{"formula": "MgZn3Se4", "sg": "P-43m", "case": "interstitial Ar, an ordered alloy", "xc": "HSE06", "remark": "the guest may have taken a host atom's site", "shortest Ar–Zn separation, defect charge +2 [Å]": 2.81}